Computed values

Task: estimate the r2SCAN+rVV10 result for Zn0.68W0.2In0.12O1.46 glass (remark: a learned potential made the glass).
Answer: minimum thermal conductivity at 300 K (Cahill-Pohl model) 0.79 W/mK, high-temperature limit of the Cahill-Pohl minimum thermal conductivity 0.86 W/mK, speed of sound (longitudinal) 4.31 km/s and transverse elastic wave velocity 2.10 km/s

Q: What does r2SCAN+rVV10 give for Ta0.72Ba0.28O2.08 glass (remark: a learned potential made the glass)?
A: The isochoric specific heat capacity from harmonic phonons at 100 K is 0.140 J g⁻¹ K⁻¹, the isochoric specific heat capacity from harmonic phonons at 150 K is 0.194 J g⁻¹ K⁻¹, the isochoric specific heat capacity from harmonic phonons at 200 K is 0.235 J g⁻¹ K⁻¹, the isochoric specific heat capacity from harmonic phonons at 250 K is 0.266 J g⁻¹ K⁻¹, the isochoric specific heat capacity from harmonic phonons at 300 K is 0.289 J g⁻¹ K⁻¹ and the isochoric specific heat capacity from harmonic phonons at 400 K is 0.320 J g⁻¹ K⁻¹.

Q: What does r2SCAN+rVV10 give for amorphous Ge32Se28Te21S19 (remark: a learned potential made the glass; its conductivities tend to be high)?
A: The minimum thermal conductivity at 300 K (Cahill-Pohl model) is 0.28 W/mK, the high-temperature limit of the Cahill-Pohl minimum thermal conductivity is 0.28 W/mK, the speed of sound (longitudinal) is 2.33 km/s and the transverse elastic wave velocity is 1.30 km/s.

Q: What does r2SCAN+rVV10 give for Hf0.85Si0.1Ta0.05O2.025 glass (remark: a learned potential made the glass; this method failed its lab check; its conductivities tend to be low)?
A: The κ at 300 K in the Allen-Feldman model is 0.810 W/mK and the 300 K thermal diffusivity is 0.320 mm²/s.

Q: What does r2SCAN+rVV10 give for Hf0.61Nb0.39O2.195 glass (remark: a learned potential made the glass)?
A: The isochoric specific heat capacity from harmonic phonons at 500 K is 0.391 J g⁻¹ K⁻¹ and the isochoric specific heat capacity from harmonic phonons at 600 K is 0.405 J g⁻¹ K⁻¹.

Q: What does r2SCAN+rVV10 give for ZrLaOxNy glass (Zr:La = 92:8, O:N = 88:12) (remark: a learned potential made the glass)?
A: The minimum thermal conductivity at 300 K (Cahill-Pohl model) is 1.1 W/mK, the high-temperature limit of the Cahill-Pohl minimum thermal conductivity is 1.2 W/mK, the speed of sound (longitudinal) is 5.97 km/s and the transverse elastic wave velocity is 3.07 km/s.

Task: estimate the r2SCAN+rVV10 result for Si0.6B0.27N0.13 glass (2.103 g/cc) (remark: a learned potential made the glass; this method failed its lab check; its conductivities tend to be low).
Answer: κ_AF(100 K) 0.390 W/mK, κ_AF(150 K) 0.533 W/mK, κ_AF(200 K) 0.618 W/mK, κ_AF(250 K) 0.670 W/mK, κ_AF(400 K) 0.740 W/mK and κ_AF(500 K) 0.760 W/mK

Task: estimate the r2SCAN+rVV10 result for Hf0.52Ba0.32Al0.16O1.6 glass (remark: a learned potential made the glass; this method failed its lab check; its conductivities tend to be low).
Answer: κ_AF(100 K) 0.314 W/mK, κ_AF(150 K) 0.410 W/mK, κ_AF(200 K) 0.482 W/mK, κ_AF(250 K) 0.534 W/mK, κ_AF(400 K) 0.618 W/mK and κ_AF(500 K) 0.644 W/mK

Task: estimate the r2SCAN+rVV10 result for Si0.55B0.24P0.21O1.985 glass (remark: a learned potential made the glass; the cells have voids).
Answer: speed of sound (longitudinal) 5.14 km/s and transverse elastic wave velocity 3.12 km/s

Task: estimate the HSE06 result for the Tl_{Al} defect in O0.6Al0.4 glass (site-averaged) (remark: this method failed its lab check; a learned potential made the glass; the carrier often lies away from the defect).
Answer: charge-state transition level (0/+1) referenced to the VBM 0.66 eV and charge-state transition level (0/+1) under the CBM 4.80 eV

Q: What does HSE06 give for F on O's site in amorphous TeO2 (mean over sites) (remark: this method missed its lab check; a learned potential made the glass; only 2 of 6 sites gave a value)?
A: The vertical (Franck–Condon) -1 → 0 transition level above the VBM is 0.86 eV and the vertical charge transition level below the CBM, charge -1 to 0 is 3.11 eV.

Task: estimate the r2SCAN+rVV10 result for Ta0.75La0.19Zn0.06O2.22 glass (remark: a learned potential made the glass).
Answer: isochoric specific heat capacity from harmonic phonons at 100 K 0.137 J g⁻¹ K⁻¹, isochoric specific heat capacity from harmonic phonons at 150 K 0.195 J g⁻¹ K⁻¹, isochoric specific heat capacity from harmonic phonons at 200 K 0.240 J g⁻¹ K⁻¹, isochoric specific heat capacity from harmonic phonons at 250 K 0.275 J g⁻¹ K⁻¹, isochoric specific heat capacity from harmonic phonons at 300 K 0.300 J g⁻¹ K⁻¹ and isochoric specific heat capacity from harmonic phonons at 400 K 0.334 J g⁻¹ K⁻¹